Simulation summary

- rhombohedral LaAlO3 in R-3c, no. 167, N–vacancy complex (N_O–V_Al), in its lowest form at each charge: HSE06 (remark: rough, as the host's stress is far from linear; not checked against measurements) V_rel (q = +2, E_F = VBM) 7.9 Å3, relaxation volume in charge state +2 with the Fermi level at the conduction band minimum 5.0 Å3, ∂E^f/∂ε_biax, (001) plane, tensile ε > 0, q = +2, E_F = VBM -177 meV/%, strain derivative of the defect formation energy for uniaxial stress along [100] (tensile strain positive), charge state +2, E_F at the VBM, minimum over defect orientations -115 meV/%, maximum strain derivative of the defect formation energy over orientations, uniaxial tension along [100], charge state +2, Fermi level at the VBM 7 meV/%
- AlN, Y–N complex (Y_Al–N_i), in its lowest form at each charge: HSE06 (remark: not checked against measurements) V_rel (q = -1, E_F = VBM) 22.2 Å3, relaxation volume in charge state -1 with the Fermi level at the conduction band minimum 15.2 Å3, ∂E^f/∂ε_biax, (001) plane, tensile ε > 0, q = -1, E_F = VBM -724 meV/%, strain derivative of the defect formation energy for uniaxial stress along [100] (tensile strain positive), charge state -1, E_F at the VBM, minimum over defect orientations -259 meV/%, maximum strain derivative of the defect formation energy over orientations, uniaxial tension along [100], charge state -1, Fermi level at the VBM -253 meV/%
- α-quartz SiO2 in P3_221, no. 154, C–Na complex (C_Si–Na_i), in its lowest form at each charge: r2SCAN (remark: not checked against measurements) relaxation volume in charge state 0 10.2 Å3
- diamond-cubic Ge in Fd-3m, Al on Ge's site next to interstitial H, in its lowest form at each charge: HSE06 relaxation volume in charge state 0 12.3 Å3, lowest (most negative or least positive) strain derivative of the formation energy among defect orientations, (001) biaxial tension, q = 0 -74 meV/%, largest (most positive or least negative) strain derivative of the formation energy among defect orientations, (001) biaxial tension, q = 0 -70 meV/%, lowest slope of formation energy vs. tensile strain among defect orientations, uniaxial stress along [110], charge 0 -44 meV/%, strain derivative of the defect formation energy for uniaxial stress along [110] (tensile strain positive), charge state 0, maximum over defect orientations -28 meV/%
- ZnTe, Ni substituting for Zn (Ni_Zn), in its lowest form at each charge: HSE06 (remark: not checked against measurements) V_rel (q = -1, E_F = VBM) -8.2 Å3, relaxation volume in charge state -1 with the Fermi level at the conduction band minimum -25.7 Å3, ∂E^f/∂ε_biax, (001) plane, tensile ε > 0, q = -1, E_F = VBM 23 meV/%, strain derivative of the defect formation energy for uniaxial stress along [110] (tensile strain positive), charge state -1, E_F at the VBM, minimum over defect orientations 6 meV/%, maximum strain derivative of the defect formation energy over orientations, uniaxial tension along [110], charge state -1, Fermi level at the VBM 17 meV/%
- α-quartz GeO2 in P3_121, no. 152, Hf–vacancy complex (Hf_Ge–V_Ge), in its lowest form at each charge: r2SCAN (remark: depends on the cell's size; not checked against measurements) V_rel (q = -1, E_F = VBM) 1.2 Å3, relaxation volume in charge state -1 with the Fermi level at the conduction band minimum -5.5 Å3
- InP, Mo substituting for In (Mo_In), in its lowest form at each charge: HSE06 (remark: the spin is unsure) relaxation volume in charge state 0 -10.2 Å3, rate of change of formation energy with (001) in-plane biaxial tensile strain at charge 0 41 meV/%, dE_f/dε (uniaxial stress ∥ [110], tensile ε > 0, q = 0) 20 meV/%
- Ni3Al in Pm-3m, interstitial P, most stable site, P next to 6 Ni: r2SCAN (remark: run without spin, though r2SCAN would give the crystal moments; rough, from a coarse k-mesh) relaxation volume ΔV_rel 19.4 Å3